First-principles data

Q: What does ωB97X-D3(BJ) give for gaseous OBr2⁻ (doublet, anion of: oxygen dibromide)?
A: The shortest O-Br distance (center to ligand) is 1.783 Å, the longest O-Br distance (center to ligand) is 2.434 Å and the Br-O-Br angle is 110 degrees.